Simulation summary

- yttrium chloride, two-dimensional (2D) nanosheet: PBEsol average nearest-neighbor distance 2.626 angstrom, distance between the outermost atomic planes 2.976 angstrom, lattice parameter a 6.848 angstrom, mean Y-site bond distance (CN = 6) 2.626 angstrom